MACE-MPA-0 (machine-learned potential) predicts that inverse perovskite InTi3N (+1.5% uniaxial deformation along [001]) has an energy relative to the unstrained cell of 1.492 meV/atom and a uniaxial stress, positive in tension of 2.136 GPa.
rMS-RPBEl gives orthorhombic SnCuBaSb (Cmcm) (remark: doubtful: it includes the strain energy of another functional's geometry) a formation energy of -0.54 eV per atom.
PBEsol gives SeO2 (Fdd2) (remark: without LO-TO splitting) a highest zone-center phonon frequency of 805 cm⁻¹.
PET-OMat-S (machine-learned potential) gives trigonal Ir3ZrY2 (P-3m1) an elastic constant C11 of 198.3 GPa, an elastic constant C12 of 132.3 GPa, an elastic constant C13 of 107.7 GPa, an elastic constant C33 of 189.2 GPa and an elastic constant C44 of 9.51 GPa.
HSE06 predicts that Au7Sn (Fm-3m) (remark: without LO-TO splitting) has a highest zone-center phonon frequency of 138 cm⁻¹.
r2SCAN gives orthorhombic Ga6InP7 (Imm2) (+1.6% equibiaxial strain in (001)) a calculated smallest direct gap of 1.778 eV.
HSE03 predicts that cubic SnInPd (F-43m) has an elastic constant C44 of 30.15 GPa, a Poisson's ratio (Hill average) of 0.344, a longitudinal speed of sound in a polycrystal of 3.771 km/s, a transverse speed of sound in a polycrystal of 1.839 km/s and an elastic Debye temperature of 218.8 K.
r2SCAN predicts that monoclinic AlB3P4 (Cm) has a volume of 13.8 Å³ per atom.
HSE06 predicts that trigonal Si3C (P-3m1) (+3% uniaxial deformation along [11-20]) (remark: without LO-TO splitting) has a highest zone-center phonon frequency of 772 cm⁻¹.
BLYP gives tetragonal Sn4CoFe (I422) a net magnetic moment of 0.35 μB per atom.
HISS gives tetragonal Al2ScInSb4 (I-4) a mean electron effective mass of 0.34 electron masses.
r2SCAN gives tetragonal In2ZnTi2Zr (I4/mmm) a lattice constant a of 4.242 Å, a lattice constant c of 24.98 Å, a density of 7.123 g/cm³ and a mean distance to the nearest neighbour of 2.909 Å.
PBEsol gives Be2HgZnS4 (Cm) a lowest optical phonon at the zone centre (negative if imaginary) of 37.64 cm⁻¹, a mean electronic relative permittivity of 6.541 and a long-wavelength refractive index (mean over directions) of 2.558.
GFN1-xTB (tight binding) gives Pb2SeTe (P4/nmm) (+2.4% biaxial strain in the (001) plane, other dimensions held) (remark: without LO-TO splitting) a highest zone-center phonon frequency of 172 cm⁻¹.
PET-OMat-S+D3(BJ) (machine-learned potential) predicts that 3R-MoSSe (R3m) (+0.75% equibiaxial strain in (0001)) has an energy relative to the unstrained cell of 1.372 meV/atom and a mean in-plane stress, positive in tension of 1.643 GPa.
AM05 gives tetragonal GaAgPtPd (I4/mmm) a volume of 15.0 Å³ per atom.
r2SCAN predicts that orthorhombic HgCd2Mg2S5 (Imm2) has a formation energy of -1.04 eV per atom.
HSE06 predicts that rhombohedral Al4GaAs3P2 (R3m) has a calculated smallest direct gap of 2.308 eV and a hole mass (harmonic mean over directions) of 0.285 m_e.
SevenNet-0 (machine-learned potential) predicts that monoclinic Pb5Te3SSe (Cm) has a bulk modulus of 41 GPa.
LDA gives Hf4AgCu (P4/mmm) a density of states within about 0.4 eV of the Fermi level of 0.612 states/eV per atom.
SevenNet-0 (machine-learned potential) predicts that monoclinic W2RuN3 (Cm) has a lowest optical phonon at the zone centre (negative if imaginary) of 68.28 cm⁻¹.
PBEsol gives monoclinic Sn2AgCsO3 (C2) a hole mass (harmonic mean over directions) of 0.832 m_e, a shear modulus (Hill average) of 9.49 GPa, a Young's modulus (Hill average) of 24.31 GPa, a Poisson's ratio (Hill average) of 0.280 and a longitudinal speed of sound in a polycrystal of 2.367 km/s.
BEEF-vdW predicts that double perovskite Sr2AlTaO6 (Fm-3m) (remark: without LO-TO splitting) has a highest zone-center phonon frequency of 827 cm⁻¹.
r2SCAN gives MoSi2-type AlCr2 (+2% [100] uniaxial strain, lateral dimensions fixed) a mean distance to the nearest neighbour of 2.460 Å, a shortest distance from Cr to its first shell of neighbours of 2.374 Å and a longest distance from Cr to its first shell of neighbours of 2.374 Å.
HSE06 gives monoclinic Ti2ZrCaO7 (C2) a calculated smallest direct gap of 5.556 eV and a hole mass (harmonic mean over directions) of 2.144 m_e.
SG4 predicts that L12 Pt3Hf has a lowest optical phonon at the zone centre (negative if imaginary) of 120.4 cm⁻¹.
HSE06 predicts that monoclinic Ti2WHfSi4 (Pm) (lattice fixed to that of HfZrTi2Si4) has a density of states within about 0.2 eV of the Fermi level of 0.390 states/eV per atom.
r2SCAN gives rhombohedral Zn2Hg2CdTe5 (R3m) a mean electron effective mass of 0.04 electron masses.
r2SCAN predicts that cubic Ba2P (Fm-3m) has a density of 4.482 g/cm³, a mean distance to the nearest neighbour of 3.325 Å, a lattice constant a of 7.680 Å and a mean distance from the P site to its 8 nearest neighbours of 3.325 Å.
HSE12s predicts that tetragonal Pb2Pd (I4/mcm) (lattice fixed to that of PdIn2) has a lowest optical phonon at the zone centre (negative if imaginary) of 65.09 cm⁻¹.
PBEsol predicts that orthorhombic Cd2Co3B2 (Cmmm) has a net magnetic moment of 0.19 μB per atom.
HSE06 predicts that tetragonal Li3NaTe2 (P-4m2) (remark: doubtful) has a mean electron effective mass of 0.39 electron masses.